DFT (r2SCAN) run on In7Cr9S24 (Cm) finished: stiffness matrix element C46 = 9.4 GPa
r2SCAN+rVV10 run on Y4MnSe7 (Cm) finished: stiffness matrix element C44 = 26.0 GPa, stiffness matrix element C55 = 23.8 GPa, stiffness matrix element C66 = 42.7 GPa, stiffness matrix element C15 = -1.8 GPa, stiffness matrix element C25 = 2.3 GPa, stiffness matrix element C35 = -2.6 GPa
DFT (r2SCAN) run on CoNiCu (P4/nmm) finished: stiffness matrix element C11 = 339 GPa, stiffness matrix element C12 = 97.4 GPa, stiffness matrix element C13 = 167 GPa, stiffness matrix element C33 = 259 GPa, stiffness matrix element C44 = 128 GPa, stiffness matrix element C66 = 49.7 GPa
r2SCAN+rVV10 run on ordered Ba1.5Sr0.5Au (C2/m) finished: stiffness matrix element C11 = 20.1 GPa, stiffness matrix element C12 = 10.5 GPa, stiffness matrix element C13 = 9.4 GPa, stiffness matrix element C22 = 24.7 GPa, stiffness matrix element C23 = 8.6 GPa, stiffness matrix element C33 = 22.7 GPa
DFT (r2SCAN) run on delafossite AgAlO2 (R-3m) finished: stiffness matrix element C11 = 318 GPa, stiffness matrix element C12 = 90.7 GPa, stiffness matrix element C13 = 67.3 GPa, stiffness matrix element C33 = 509 GPa, stiffness matrix element C44 = 16.9 GPa, stiffness matrix element C14 = 2.3 GPa
r2SCAN+rVV10 run on Cs2NpBr6 (Fm-3m) finished: stiffness matrix element C11 = 21.9 GPa, stiffness matrix element C12 = 11.5 GPa, stiffness matrix element C44 = 9.7 GPa
DFT (r2SCAN) run on MoFeNi (C2/m) finished: stiffness matrix element C11 = 329 GPa, stiffness matrix element C12 = 194 GPa, stiffness matrix element C13 = 122 GPa, stiffness matrix element C22 = 345 GPa, stiffness matrix element C23 = 124 GPa, stiffness matrix element C33 = 409 GPa
r2SCAN+U run on Sr12Ti8O27 (P-1) finished: stiffness matrix element C45 = -0.2 GPa, stiffness matrix element C46 = -0.4 GPa, stiffness matrix element C56 = -0.1 GPa